Task: estimate the PBE result for Al_Ga in Ga4AsN3 (P-43m, No. 215) (1 in 16) (remark: doubtful: it includes the strain energy of another functional's geometry).
Answer: ΔE_sub -1.4 eV